{"formula": "Ag2GeO3", "sg": "Pmmn", "case": "(100) surface, 4.6 Å film", "xc": "PET-OMAD-S (machine-learned potential)", "γ_surf [J m-2]": 0.75}
{"formula": "CuGaPCl", "sg": "R3m", "case": "(11-20) surface, 7.7 Å film", "xc": "SevenNet-l3i5+D3(BJ) (machine-learned potential)", "γ_surf [J m-2]": 0.61}
{"formula": "B20 MnSi", "sg": "P213", "case": "(001) surface, 6.7 Å film", "xc": "DFT (LDA)", "γ_surf [J m-2]": 2.77}
{"formula": "radium (Ra)", "sg": "Im-3m", "case": "(110)-oriented surface, 17.9-Å-thick slab", "xc": "DFT (LDA)", "remark": "doubtful: it includes the strain energy of another functional's geometry", "γ_surf [J m-2]": 0.30}
{"formula": "tungsten (W)", "sg": "Im-3m", "case": "(111)-oriented surface, 3.6-Å-thick slab", "xc": "DFT-PBEsol", "γ_surf [J m-2]": 3.86, "experiment": "W (Im-3m): mean surface energy = 2.8 J/m² (crystal-vapor)"}
{"formula": "indium bismuthide (InBi)", "sg": "P4/nmm", "case": "(100)-oriented surface, 14.7-Å-thick slab", "xc": "revPBE", "remark": "doubtful: it includes the strain energy of another functional's geometry", "γ_surf [J m-2]": 0.32}
{"formula": "PtCuAl3 (11-20) surface", "sg": "P3m1", "case": "8.5-Å-thick slab", "xc": "DFT-PBE", "γ_surf [J m-2]": 1.17}
{"formula": "SrMg2N2 (11-20) surface", "sg": "P-3m1", "case": "7.3-Å-thick slab", "xc": "PET-OMAD-S (machine-learned potential)", "γ_surf [J m-2]": 1.38}
{"formula": "titanium phosphide (TiP)", "sg": "P63/mmc", "case": "(11-20)-oriented surface, 5.2-Å-thick slab", "xc": "PET-OMat-S (machine-learned potential)", "γ_surf [J m-2]": 1.65}
{"formula": "orthorhombic nickel germanide (100) surface", "case": "5.3-Å-thick slab", "xc": "DFT (r2SCAN)", "remark": "doubtful: it includes the strain energy of another functional's geometry", "γ_surf [J m-2]": 1.77}
{"formula": "Pd2AgSn2 (11-20) surface", "sg": "P3m1", "case": "8.9-Å-thick slab", "xc": "PET-OMat-S (machine-learned potential)", "γ_surf [J m-2]": 0.76}
{"formula": "In4AlP5", "sg": "I-4", "case": "(100) surface, 18.5 Å film", "xc": "PBE+D3(BJ)", "remark": "doubtful: it includes the strain energy of another functional's geometry", "γ_surf [J m-2]": 1.10}
{"formula": "CaSiGe", "sg": "R3m", "case": "(11-20) surface, 7.8 Å film", "xc": "DFT (r2SCAN)", "γ_surf [J m-2]": 1.04}
{"formula": "Sn2GeSiO8 (010) surface", "sg": "Cmm2", "case": "9.6-Å-thick slab", "xc": "MACE-MPA-0 (machine-learned potential)", "γ_surf [J m-2]": 0.93}
{"formula": "CoAg (11-20) surface", "sg": "P-6m2", "case": "9.3-Å-thick slab", "xc": "DFT-PBEsol", "γ_surf [J m-2]": 1.16}
{"formula": "LaSi2NbO8", "sg": "I-4m2", "case": "(100) surface, 6.9 Å film", "xc": "DFT-PBEsol", "γ_surf [J m-2]": 0.48}